[r2SCAN+rVV10] amorphous In56W17Al15Si12 oxide (remark: a learned potential made the glass; this method failed its lab check; its conductivities tend to be low): Allen-Feldman thermal conductivity at 100 K = 0.357 W/mK, Allen-Feldman thermal conductivity at 150 K = 0.462 W/mK, Allen-Feldman thermal conductivity at 200 K = 0.533 W/mK, Allen-Feldman thermal conductivity at 250 K = 0.582 W/mK, Allen-Feldman thermal conductivity at 400 K = 0.664 W/mK, Allen-Feldman thermal conductivity at 500 K = 0.691 W/mK
[r2SCAN] amorphous Si0.69Sr0.31O0.52N0.78 (remark: a learned potential made the glass): εs = 10.120
[r2SCAN+rVV10] amorphous 50SiO2-50TiO2 (mol%) (remark: a learned potential made the glass): density = 2.841 g/cm^3, Young's modulus E = 71.343 GPa, cation coordination number (mean) = 4.451, mean bond distance = 1.748 Å, formation energy relative to the pure elements = -3.093 eV atom⁻¹
[r2SCAN+rVV10] amorphous 42.9Al2O3-57.1BaO (mol%) (remark: a learned potential made the glass): density = 4.17 g/cm^3
[r2SCAN+rVV10] amorphous Zn44In35Si21 oxide (remark: a learned potential made the glass): density = 5.389 g/cm^3, Young's modulus E = 88.036 GPa, cation coordination number (mean) = 4.712, mean bond distance = 1.996 Å, formation energy relative to the pure elements = -2.006 eV atom⁻¹
[r2SCAN+rVV10] amorphous 46Ta2O5-54HfO2 (mol%) (remark: a learned potential made the glass): optical relative permittivity ε_opt = 4.34, ε(0) = 20.1
[r2SCAN+rVV10] amorphous As26Sb18Ge14Se42 (remark: a learned potential made the glass): density = 4.905 g/cm^3, Young's modulus E = 23.619 GPa, mean coordination number = 2.740, mean bond distance = 2.526 Å, formation energy relative to the pure elements = -0.074 eV atom⁻¹
[HSE06] amorphous Hf2Si2O5N2, Ti on Hf's site, mean over sites (remark: this method missed its lab check in oxides; a learned potential made the glass; only 1 of 6 sites gave a value): vertical trap level above the valence band edge for q = 0 → +1 = -0.29 eV, EC − Et, vertical transition 0 → +1 = 4.92 eV, vertical trap level above the valence band edge for q = -1 → -2 = 4.68 eV, EC − Et, vertical transition -1 → -2 = -0.38 eV
[r2SCAN] amorphous W33Ni25P25B17 (remark: a learned potential made the glass): harmonic phonon specific heat at 100 K = 0.136 kJ/(kg K), harmonic phonon specific heat at 150 K = 0.184 kJ/(kg K), harmonic phonon specific heat at 200 K = 0.215 kJ/(kg K), harmonic phonon specific heat at 250 K = 0.236 kJ/(kg K), harmonic phonon specific heat at 300 K = 0.250 kJ/(kg K), harmonic phonon specific heat at 400 K = 0.266 kJ/(kg K)
[r2SCAN+rVV10] amorphous Ge38S36Te26 (remark: a learned potential made the glass): density = 4.157 g/cm^3, Young's modulus E = 24.229 GPa, mean coordination number = 2.763, mean bond distance = 2.431 Å, formation energy relative to the pure elements = -0.128 eV atom⁻¹
[r2SCAN] amorphous Si40N40O20, boron atom occupying a silicon site, mean over sites, Fermi level at the valence band's top, against α-rhombohedral B and Si (remark: the same calculation in HSE06 failed its lab check in oxides; a learned potential made the glass): formation energy of the 0 charge state = 2.43 eV, formation energy of the -1 charge state = 2.97 eV
[r2SCAN] amorphous Si0.79La0.21O1.355N0.36 (remark: a learned potential made the glass): εs = 9.780
[r2SCAN+rVV10] amorphous 50.3HfO2-22.7Ta2O5-27GeO2 (mol%) (remark: a learned potential made the glass): amorphous limit of thermal conductivity (Cahill–Pohl) at 300 K = 0.81 W/mK, glass-limit thermal conductivity from Cahill's formula for T ≫ ΘD = 0.88 W/mK, speed of sound (longitudinal) = 4.27 km/s, transverse sound velocity = 2.30 km/s
[r2SCAN with HSE06's shift] amorphous Ta43Hf32Y25 oxide (remark: a learned potential made the glass): theoretical band gap energy by the Tauc method = 5.006 eV, refractive index (633 nm) = 2.071
[r2SCAN with HSE06's shift] amorphous 51.4SiO2-39.3ZnO-9.3Al2O3 (mol%) (remark: a learned potential made the glass): theoretical band gap energy by the Tauc method = 4.614 eV, refractive index (633 nm) = 1.615
[r2SCAN with HSE06's shift] amorphous 80SnO2-20ZrO2 (mol%) (remark: a learned potential made the glass): theoretical band gap energy by the Tauc method = 2.873 eV, refractive index (633 nm) = 2.080